C14 Laves phase Fe₂Ti (under uniaxial strain of +3.6% in the [0001] direction) was studied in PBEsol (remark: doubtful), where its net magnetic moment equals 0.9 μB per atom.